Calculated properties

| formula | space group | case | functional | remark | computed band gap E_g [eV] |
|---|---|---|---|---|---|
| ordered Hf0.25Zr0.75Zn | Im-3m | - | hybrid DFT (HSE06) | - | 0.00 |
| Sr2MnZnO2Te2 | Cm | - | hybrid DFT (HSE06) | - | 2.59 |
| ordered TiS1.25Se0.75 | Pm | on the lattice of Zr4S5Se3 | BEEF-vdW | doubtful: a control may not isolate what it is meant to, or may not be quite as described | 0.57 |
| ordered BaSe0.25Te0.75 | Pmmm | -2.4% biaxial strain in the (001) plane | DFT (LDA) | - | 1.18 |